DFT results

With GGA-PBEsol, we obtain for TaW2 (space group Fmmm) an a of 3.185 Å, a b-axis length of 4.533 Å, a c lattice constant of 13.50 Å, a density of 18.70 g/cm³ and a ⟨dNN⟩ of 2.728 Å.

Calculations on PtNiCu2Al4 (space group Pmmm) ((001)-plane biaxial strain: -3%) with GGA-PBE yield an a of 2.914 Å, a b-axis length of 5.749 Å, a c lattice constant of 6.339 Å, a density of 7.645 g/cm³, a ⟨dNN⟩ of 2.560 Å and a shortest Al–neighbor distance in the first coordination shell of 2.531 Å.

With GGA-PBEsol, we obtain for SnGeN2 (space group Ima2) an a of 5.632 Å, a b-axis length of 7.698 Å, a c lattice constant of 5.098 Å, a density of 6.591 g/cm³, a ⟨dNN⟩ of 1.961 Å and a shortest Sn–neighbor distance in the first coordination shell of 2.249 Å.

With GGA-PBE, we obtain for Sc5InN6 (space group C2/m) ((001)-plane biaxial strain: +1.6%) an a of 16.95 Å, a b-axis length of 3.276 Å, a c lattice constant of 5.541 Å, a density of 4.868 g/cm³, a ⟨dNN⟩ of 2.240 Å and a shortest N–neighbor distance in the first coordination shell of 2.208 Å.